Computed values

RPA@r2SCAN gives TaAlGe (space group I4mm) a formation energy of -0.11 eV per atom.

optPBE-vdW predicts that Fe2Pt3Mn2 (space group C2/m) (remark: not the ground state; doubtful: it includes the strain energy of another functional's geometry) has a formation energy of -0.14 eV per atom.

RPA@r2SCAN predicts that Pd3Bi (space group I4/mmm) has a formation energy of -0.29 eV per atom.

r2SCAN gives ZrRhGa (space group P-6m2) a formation energy of -0.80 eV per atom.

SevenNet-l3i5 (machine-learned potential) gives HgZnO2 (space group I41/amd) a formation energy of -0.67 eV per atom.

BEEF-vdW predicts that Zr7Te (space group Fm-3m) has a formation energy of -0.16 eV per atom.

SOGGA11 predicts that Hf2WS2Se4 (space group P3m1) (remark: doubtful: it includes the strain energy of another functional's geometry) has a formation energy of -0.96 eV per atom.

SevenNet-l3i5 (machine-learned potential) gives Mg4Au3Ga (space group R-3m) a formation energy of -0.51 eV per atom.

RPA@r2SCAN predicts that AuSbTe2 (space group Amm2) has a formation energy of -0.01 eV per atom.

r2SCAN gives UAg2Si2 (space group I4/mmm) a formation energy of -0.21 eV per atom.

rVV10 predicts that NbMoSe4 (space group Pmmn) has a formation energy of -0.69 eV per atom.

WC gives Zr3NbAl2C2 (space group P-3m1) (P-3m1 ordered phase, 0% dissimilar pairs) (remark: doubtful: it includes the strain energy of another functional's geometry) a formation energy of -0.69 eV per atom.

PBEsol gives LiMnBiO (space group Pmma) a formation energy of -0.97 eV per atom.

LDA gives KAg2BiCl6 (space group R-3) (remark: doubtful: it includes the strain energy of another functional's geometry) a formation energy of -1.09 eV per atom.

PET-OMat-S (machine-learned potential) predicts that FeCo2Rh (space group C2/m) has a formation energy of 0.05 eV per atom.

SevenNet-l3i5 (machine-learned potential) predicts that K2NaHfOF5 (space group I4mm) has a formation energy of -3.19 eV per atom.

PET-MAD-S 1.6 (machine-learned potential) gives Nb2ZrSe4Te2 (space group P-3m1) (remark: doubtful: it includes the strain energy of another functional's geometry) a formation energy of -1.00 eV per atom.

PET-OMAD-S (machine-learned potential) predicts that Sb3AsP12 (space group R3m) (remark: doubtful: it includes the strain energy of another functional's geometry) has a formation energy of 0.14 eV per atom.

r2SCAN gives Hf3Ta2SbN6 (space group P3m1) a formation energy of -1.23 eV per atom.

r2SCAN gives Sr2LuFeO6 (space group Fm-3m) (remark: not the ground state) a formation energy of -2.76 eV per atom.

PBEsol gives ScC3O6H3 (space group R3m) a formation energy of -1.40 eV per atom.

rev-vdW-DF2 predicts that Zn4SbP3I4 (space group Cm) has a formation energy of -0.46 eV per atom.

HSE06 gives SrTaBr7 (space group P21/m) a formation energy of -1.43 eV per atom.

r2SCAN gives La6C2SnSb (space group Fm-3m) a formation energy of -0.69 eV per atom.